When trigonal Sn2Co2ScLi (P-3m1, No. 164) is calculated with r2SCAN, the volume that the moments add is 12.38 % and the magnetic deformation is 3.33 %.
We ran r2SCAN on C15 ZrFe2 (Fd-3m) and found that its volume that the moments add is 10.53 % and its magnetic deformation is 1.99 %.